DFT results

Task: estimate the PBEsol result for the band of the rock of CH3 bonded to Si (mixed with the antisymmetric Si-C stretch of CH3 bonded to Si; the 2nd highest in wavenumber of 3 such; 2 modes per cell) at the reacting site before the step O-SiMe3* + AlCl3 → O-AlCl2* + SiMe3Cl (earlier: SiMe3(NMe2) binds at O-H and loses NMe2 as HNMe2) on hydroxylated α-cristobalite SiO2(101) (single silanols, 4.9 OH/nm²) (in-plane cell area of 1.6 nm²) (remark: not checked against measurements).
Answer: surface-normal component of the infrared intensity per cell 0.4 km/mol

Task: estimate the rev-vdW-DF2 result for the band of the umbrella of CH3 bonded to C (mixed with the wag of CH2 bonded to C and N; 5 modes per cell) at the reacting site after the step Hf(NEtMe)4 → Hf(NEtMe)3* + NEtMe* on bare Si(100), with buckled dimers (p(2×2)) (1.2 nm² cell) (remark: not checked against measurements; the product may have lower forms).
Answer: surface-normal component of the infrared intensity per cell 12 km/mol